Computed values

Crystal & Case & Functional & Remark & ¹⁷⁷Hf isotropic hyperfine parameter a_iso [MHz] & Dipolar ¹⁷⁷Hf hyperfine coupling constant T (A∥ = a_iso + 2T) [MHz] \\
\hline
m-HfO2 & (H_i + N_O) complex, charge -1, spin 1/2, on the O site with 3 Hf at a mean 2.08 Å, about C1 symmetry, nucleus: Hf with 6 O at 2.11 to 2.25 Å, 1 N at 2.15 Å and 1 H at 2.39 Å, with the most spin & HSE & hardly checked against measurements for such a metal; this charge is never the stable one; the orbital term is left out, and may be large; the isotropic part lacks core polarization & -22.9 & 6.19 \\